## ZrTi$_{2}$Nb$_{6}$(010) surface (C2/m), 9.2 Å thick
r2SCAN+SOC results
near-Fermi-level density of states (DOS, window half-width ≈ 0.2 eV): 1.359 states/eV per atom

## tetragonal RbK2PtO4 (I-4m2), (100) facet, thickness t = 12.7 Å
DFT-PBEsol results
near-Fermi-level density of states (DOS, window half-width ≈ 0.2 eV): 1.512 states/eV per atom

## BaGa2Si2 (Cmcm), (100) surface, 4.3 Å film
DFT-r2SCAN results
remark: doubtful
near-Fermi-level density of states (DOS, window half-width ≈ 0.2 eV): 0.528 states/eV per atom

## Au$_{3}$Ag$_{7}$(001) surface (C2/m), 14.3 Å thick
DFT-PBEsol results
remark: doubtful
near-Fermi-level density of states (DOS, window half-width ≈ 0.2 eV): 0.317 states/eV per atom

## SrCaAg(110) surface (I4mm), 10.7 Å thick
N12-SX results
near-Fermi-level density of states (DOS, window half-width ≈ 0.2 eV): 0.699 states/eV per atom

## BaSrPtGe (R3m), (11-20) surface, 8.8 Å film
HSE12s results
near-Fermi-level density of states (DOS, window half-width ≈ 0.2 eV): 0.745 states/eV per atom

## CoNiGeSi(110) surface (Pmm2), 8.9 Å thick
DFT-PBEsol results
near-Fermi-level density of states (DOS, window half-width ≈ 0.2 eV): 0.660 states/eV per atom

## Ti2VFe (P4/mmm), (110) surface, 4.1 Å film
DFT-r2SCAN results
near-Fermi-level density of states (DOS, window half-width ≈ 0.2 eV): 1.181 states/eV per atom

## HfPt2Cu, (100) film, about 8 Å thick ({110} on the underlying tetragonal axes), with Zn for the outermost Cu
DFT-r2SCAN results
near-Fermi-level density of states (DOS, window half-width ≈ 0.2 eV): 0.776 states/eV per atom

## Y2HfGa2 (P4/mbm)
DFT-PBEsol results
remark: doubtful
near-Fermi-level density of states (DOS, window half-width ≈ 0.2 eV): 0.768 states/eV per atom

## TaRh2 (Cmmm), (010) surface, 11.9 Å film
MVS results
near-Fermi-level density of states (DOS, window half-width ≈ 0.2 eV): 0.537 states/eV per atom

## Ti$_{2}$WCo$_{3}$Ge$_{3}$(010) surface (Amm2), 5.2 Å thick
HSEsol results
near-Fermi-level density of states (DOS, window half-width ≈ 0.2 eV): 0.212 states/eV per atom
spin polarisation of the electronic states near the Fermi level: 85.94 %
largest on-site spin moment: 1.844 Bohr magnetons

## La$_{3}$Rh$_{2}$AgIn$_{3}$(10$\bar{1}$0) surface (P$\bar{6}$2m), 6.5 Å thick
DFT-r2SCAN results
remark: doubtful
near-Fermi-level density of states (DOS, window half-width ≈ 0.2 eV): 0.653 states/eV per atom

## Ag7Cu3 (P4/mmm), (110) surface, 4.0 Å film
DFT-r2SCAN results
near-Fermi-level density of states (DOS, window half-width ≈ 0.2 eV): 0.290 states/eV per atom

## Ti$_{3}$CN$_{2}$(110) surface (Cmcm), 8.0 Å thick
DFT-HSE06 results
near-Fermi-level density of states (DOS, window half-width ≈ 0.2 eV): 0.195 states/eV per atom

## LaPt2B2C (I4/mmm), (100) surface, 3.8 Å film
DFT-r2SCAN results
near-Fermi-level density of states (DOS, window half-width ≈ 0.2 eV): 0.338 states/eV per atom

## AgCu2, (11-20) film, about 8 Å thick ({211} on the underlying cubic axes), with Al for the outermost Ag
DFT-PBEsol results
near-Fermi-level density of states (DOS, window half-width ≈ 0.2 eV): 0.369 states/eV per atom

## WIr$_{2}$Ga, slab model of the (110) surface, thickness ≈ 10 Å, Sn substituted for the outermost Ga
vdW-DF2 results
near-Fermi-level density of states (DOS, window half-width ≈ 0.2 eV): 0.604 states/eV per atom

## Fe5Pt5Pd2 (C2/m), (100) surface, 18.1 Å film
DFT-r2SCAN results
near-Fermi-level density of states (DOS, window half-width ≈ 0.2 eV): 0.646 states/eV per atom
spin polarisation of the electronic states near the Fermi level: -45.88 %
largest on-site spin moment: 3.344 Bohr magnetons

## SrZn2Al2, (100) film, about 8 Å thick (on the ordered crystal's own axes), with Ga for the outermost Al
OFR2 results
remark: doubtful
near-Fermi-level density of states (DOS, window half-width ≈ 0.2 eV): 0.468 states/eV per atom

## NiAuZn3 (P21/m), (010) surface, 7.3 Å film
DFT-PBEsol results
near-Fermi-level density of states (DOS, window half-width ≈ 0.2 eV): 0.385 states/eV per atom

## WNi$_{2}$(10$\bar{1}$0) surface (P6/mmm), 7.0 Å thick
BEEF-vdW results
near-Fermi-level density of states (DOS, window half-width ≈ 0.2 eV): 1.121 states/eV per atom

## ScCo$_{6}$Ge$_{6}$(10$\bar{1}$1) surface (P6/mmm), 7.5 Å thick
DFT-HSE06 results
near-Fermi-level density of states (DOS, window half-width ≈ 0.2 eV): 0.409 states/eV per atom

## AuSn(100) surface (Pnma), 13.0 Å thick
DFT-HSE06 results
remark: doubtful
near-Fermi-level density of states (DOS, window half-width ≈ 0.2 eV): 0.327 states/eV per atom